Calculated properties

Task: estimate the MACE-MPA-0 (machine-learned potential) result for N8 Si5 Ti1 (space group R-3m, rhombohedral).
Answer: frequency of the lowest Γ-point optical mode (negative values denote imaginary frequencies) 122.5 cm^-1

Q: What does PET-MAD-S 1.6 (machine-learned potential) give for Ge3 Si1 (space group P-4m2, tetragonal) (-3% equibiaxial strain in (100))?
A: The cell volume per atom is 21.2 Å^3/atom.

Task: estimate the PBEsol result for Ga2 In1 N4 Sc1 (space group P-42m, tetragonal).
Answer: theoretical electronic band gap 1.74 eV

Task: estimate the PBEsol result for Co1 Ni1 Sn4 (space group P4/mmm, tetragonal).
Answer: cell volume per atom 19.3 Å^3/atom

Q: What does HSEsol give for a two-dimensional crystal of hafnium disulphide?
A: The theoretical electronic band gap is 2.10 eV.

Task: estimate the GW (G₀W₀@PBE) result for gallium(III) nitride.
Answer: theoretical smallest direct gap 2.544 eV
In experiments on it, the band gap is 3.39 eV (bulk).

Task: estimate the PET-OMat-S (machine-learned potential) result for Ta (space group Im-3m).
Answer: longitudinal sound speed in the polycrystalline material 3.764 km s⁻¹, transverse sound velocity v_t of the polycrystalline aggregate 1.446 km s⁻¹ and Debye temperature from elastic wave velocities 185.4 K
In the lab, Ta (Im-3m) shows a longitudinal speed of sound of 4.113 km/s (298 K, quasi-isotropic), a transverse speed of sound of 2036 m/s (293 K) and a Debye temperature of 228 K (Bloch-Grüneisen fit to resistivity).

Q: What does WC give for Al2 O6 Ti1 Y1 (space group P4/mmm, tetragonal) (P = 20 GPa)?
A: The magnetic moment is 0.10 μ_B/atom.

Q: What does PBE+D3(BJ) give for Hg7 Mg1 O8 (space group P3m1, trigonal) (remark: doubtful: it includes the strain energy of another functional's geometry)?
A: The E_f is -0.64 eV per atom.

Q: What does PBEsol give for Al1 As1 Ga3 P2 Sb1 (space group Pmm2, orthorhombic)?
A: The cell volume per atom is 22.7 Å^3/atom.

Task: estimate the SCAN result for Al1 In1 P1 Sb1 (space group Pmm2, orthorhombic).
Answer: theoretical smallest direct gap 0.495 eV

Task: estimate the r2SCAN result for Ag3 Co1 Cu2 In6 (space group P2/m, monoclinic).
Answer: density of electronic states g(E) within roughly 0.4 eV on either side of the Fermi level 0.406 states/eV per atom

Task: estimate the PBEsol result for Li1 N1 Ru1 (space group P6₃mc, hexagonal) (+2.4% equibiaxial strain in (0001)).
Answer: frequency of the lowest Γ-point optical mode (negative values denote imaginary frequencies) 54.67 cm^-1

Q: What does PET-MAD-S 1.6 (machine-learned potential) give for cubic perovskite CaHfO3 (space group Pm-3m)?
A: The cell volume per atom is 13.6 Å^3/atom.

Q: What does PBE0@PBE give for a two-dimensional crystal of Mg1 O2 Pb1?
A: The theoretical smallest direct gap is 5.068 eV.

Q: What does SevenNet-0 (machine-learned potential) give for Ge1 O4 Si1 (space group Cmmm, orthorhombic)?
A: The cell volume per atom is 8.9 Å^3/atom.